Calculated properties

RhVS4 (No. 14) | r²SCAN+rVV10 | largest atomic moment: 1.70 μB | magnetisation: 0.23 T | size of the spin polarisation at Fermi level: 99 % | lead of parallel spins over the best other order: 4 meV per magnetic atom
YTi3N5 (Cm) | r2SCAN | volume: 11.7 Å³ per atom
YMoSbO7 (No. 14) | r²SCAN+rVV10 | volume: 12.5 Å³ per atom
Ni2MoS5 (No. 31) | r²SCAN+rVV10 (remark: the magnetic order is undecided) | largest atomic moment: 1.20 μB | magnetisation: 0.00 T | size of the spin polarisation at Fermi level: 0.00 %
AgCo(SeO4)2 (No. 12) | r²SCAN+U | density: 4.72 g/cm³ | energy above competing phases: 4 meV/atom
Cu2NiO3 (C2/m) | UppASD on a fit to orders in HSE06 | Néel temperature that the spin dynamics takes: 643 K | frequency of the highest magnons at 300 K: 52.1 THz | width of the highest magnons' line at 300 K: 4.2 THz
SrIF (P4/nmm) | r²SCAN+rVV10 | volume: 26.4 Å³ per atom
TiTcO4 (P1) | r²SCAN+U | gain of the lowest order found, collinear or not, over the try's own: 3.6 meV per magnetic atom | gain of a non-collinear order with the crystal held: 0.9 meV per magnetic atom | angle between the nearest spins that lie on no one line: 129 ° | gain of a non-collinear order over the lowest collinear one: 3.6 meV per magnetic atom | gain of a non-coplanar order over the lowest flat or collinear one: 0.0 meV per magnetic atom | lead of the lowest order, collinear or not, over parallel spins: 108 meV per magnetic atom
NiMn2S4 (No. 227) | r2SCAN | formation energy: -0.82 eV per atom
AlSi2C2N (No. 36) | r2SCAN | volume: 10.4 Å³ per atom
Rb2PdCr2Te4 (No. 69) | HSEsol | volume: 32.1 Å³ per atom
Mg3MoN4 (No. 31) | r2SCAN | density: 3.65 g/cm³ | energy above competing phases: -82 meV/atom | cohesive energy: 4.74 eV/atom
ScNi3B (110) surface (No. 221), no spin | r2SCAN (remark: perhaps lowered by a distortion) | surface energy: 2.03 J/m²
Na4SrLa3V6W2O24 (C2) | r2SCAN | formation energy: -2.82 eV per atom
AsF (arsenic monofluoride) (No. 64) | r²SCAN+rVV10 | volume: 17.4 Å³ per atom
Li2Ni5MnO8 (No. 91), element: Li | r²SCAN+U | theoretical band gap with all the Li removed: 1.22 eV